We ran DD-PBE0 on HSE06 geometries on Al on Zr's site next to a vacancy of O in monoclinic ZrO2 [P21/c] (charge 0, spin 1/2, on the O site with 3 Zr at a mean 2.09 Å, about C1 symmetry, nucleus: Zr with 7 O at 2.07 to 2.29 Å, 3.4 Å from the atom with the most spin) (remark: not checked against measurements) and found that its ⁹¹Zr nuclear quadrupole coupling constant (NQCC) is -26.7 MHz.